Formula, Symmetry, Case, Method, Result
Co6NiGe, P-6m2, -, HSE, DOS within ~0.2 eV of E_F 0.224 states/eV per atom; spin polarisation near the Fermi level -21.80 %; maximum atom-resolved spin moment 1.999 Bohr magnetons
PbTi5, Cmmm, -, OFR2, computed band-gap energy 0.00 eV
IrRuO4, Pmn2_1, biaxially strained by +2.4% in the (001) plane, MS1, E(ε) − E(0) 12.52 meV atom⁻¹; mean in-plane stress σ_∥ (positive = tensile) 8.258 GPa
Zr3TiC2In2, P3m1, -, GGA-PBEsol, heat of formation -0.76 eV per atom